First-principles data

GW (G0W0 from r2SCAN) gives Sr3(BO3)2 (space group R-3c) a theoretical energy gap of 7.38 eV.
r2SCAN+rVV10 gives Ca$_{3}$Al$_{2}$Sb$_{4}$ (space group C2/c) a mean net atomic charge of Ca from Bader analysis of 1.43 e, a mean net atomic charge of Al from Bader analysis of 1.76 e and a mean net atomic charge of Sb from Bader analysis of -1.95 e.
r2SCAN predicts that X1-Nd$_{2}$SiO$_{5}$ has an E$_{f}$ of -3.56 eV per atom.
r2SCAN predicts that NaGdCu$_{6}$O$_{8}$ (space group Pm$\bar{3}$) has an E$_{f}$ of -1.30 eV per atom.
r2SCAN gives TiNb$_{2}$B$_{6}$ (space group P6/mmm) an ε$_{1}$ at 633 nm of -10 and an imaginary part of the dielectric constant at a wavelength of 633 nm of 17.
r2SCAN gives BaMo$_{3}$As$_{3}$ (space group P6$_{3}$/m) an unscreened plasma energy of the conduction electrons of 1.76 eV, a smallest eigenvalue of the unscreened plasma frequency tensor of 1.26 eV, a position of the lowest plasmon resonance of 15.18 eV, a fraction of incident sunlight absorbed by an opaque specimen of 58 %, a visible light transmittance of a 10 nm film of 22 % and a width of the hyperbolic frequency range of 0.00 eV.
r2SCAN predicts that TiV$_{3}$W$_{4}$ (space group Pmmm) has an E$_{f}$ of -0.02 eV per atom.
r2SCAN+rVV10 gives β-PdCl2 (space group R-3) a mean net atomic charge of Pd from Bader analysis of 0.68 e and a mean net atomic charge of Cl from Bader analysis of -0.34 e.